{"compound": "the gas-phase reaction SiF3(OMe) → SiF3 + OMe", "method": "a collision-limit estimate on ωB97M-V//PBE0-D3(BJ)", "remark": "not checked against measurements", "upper-limit estimate of log10(k_∞ / s⁻¹) at T = 200 °C": -39.0, "upper-limit estimate of log10(k_∞ / s⁻¹) at T = 300 °C": -28.9, "upper-limit estimate of log10(k_∞ / s⁻¹) at T = 400 °C": -21.8}
{"compound": "aqueous cleavage of the Si-H bond of SiH(SiH3)2-H (a cluster model of silicon) by water (helped by F⁻)", "system": "microsolvated by 3 extra waters, 1 mol/L etchant, associative route", "method": "PBE0-D3(BJ)/SMD//B3LYP-D4", "remark": "this method missed its lab check", "free energy of activation ΔG_act (25 °C, max. rise from reactants or any prior minimum) [kJ mol⁻¹]": 103.5, "log10 of the pseudo-first-order Eyring rate constant per bond in s⁻¹ at 25 °C and 1 mol/L etchant": -5.3}
{"compound": "SiH2(NEt2)2 adsorbed on a free monolayer of MoS2", "system": "coverage 0.72 per nm², intact", "method": "ωB97M-V//r2SCAN+rVV10", "remark": "not checked against measurements", "adsorption energy, defined as E(adsorbate/surface) − E(surface) − E(free adsorbate) [eV]": -0.83}
{"compound": "amorphous mixed oxide of indium, gallium and zinc in the atomic proportions 1:3:2", "system": "Ga atom (bonded to 4 O; 2.80 Å from the defect) at an O vacancy (charge +2; the missing O was bonded to 1 In and 2 Ga; nearest metals Ga at 2.3 Å, In at 2.3 Å, Ga at 2.8 Å, Ga at 3.2 Å and Ga at 3.2 Å)", "method": "r²SCAN", "remark": "not checked against measurements; a learned potential made the glass; without the cell's charged background, about 0.2 eV higher per unit of positive charge; with the core hole its sign may differ", "initial-state Ga 1s core-level binding energy shift relative to the Ga average in the defect-free film [eV]": 0.48, "Ga 1s binding energy shift in the initial-state approximation, relative to the same atom without the defect [eV]": 0.01}
{"compound": "Cl-covered monoclinic HfO2(-111), 9.2 Cl atoms/nm²", "system": "reaction Hf* + THF(g) → Hf(THF)* at a top Hf atom (originally bonded to 4 O and 3 Cl), surface area of 1.31 nm² per cell", "method": "RPBE//r2SCAN+rVV10", "remark": "not checked against measurements; includes the strain of a crowded layer; may include a rearrangement of the surface", "reaction energy for uptake of the ligand [eV]": -2.72}
{"compound": "reaction Ti(N(CH3)2)2(NH)* → Ti(HN(CH3)2)(N(CH3)2)N* on N/Ti-terminated TiN(100)", "method": "harmonic transition-state theory on RPBE//rev-vdW-DF2", "log10 k_fwd (s⁻¹) at 200 °C": -1.9, "log10 k_fwd (s⁻¹) at 300 °C": 0.7, "log10 k_fwd (s⁻¹) at 400 °C": 2.6, "log10 k_b(300 °C) in s⁻¹, backward reaction": 7.5}
{"compound": "gaseous CrBr2", "system": "name: chromium dibromide", "method": "ωB97M-V//ωB97X-D3(BJ)", "remark": "not checked against measurements", "adiabatic IP [eV]": 9.57, "EA_vert [eV]": 2.40, "adiabatic electron affinity [eV]": 2.75, "VDE of the anion [eV]": 2.84}
{"compound": "tetragonal hafnium silicate", "space_group": "#141", "system": "interstitial H, charge +1, C1 symmetry, local vibrational mode: the 2nd highest of 4, a bend or wag of H across its bond to O", "method": "PBEsol at r2SCAN's lattice", "ν_harm [1/cm]": 1231}